Simulation summary

r²SCAN gives an O atom (bonded to 1 In, 1 Ga and 2 Zn; 3.06 Å from the defect) at an O vacancy (charge 0; the missing O was bonded to 2 In and 1 Ga; nearest metals In at 1.9 Å, In at 2.0 Å, Ga at 2.9 Å, Zn at 3.9 Å and Zn at 4.0 Å) in a-InGaZnO<sub>4</sub> (low density, 5.53 g/cc) (remark: not checked against measurements; a learned potential made the glass; with the core hole its sign may differ) an initial-state O 1s binding-energy shift (relative to its element's mean in the defect-free film) of 0.11 eV and an initial-state O 1s binding-energy shift (relative to the same atom without the defect) of -0.20 eV.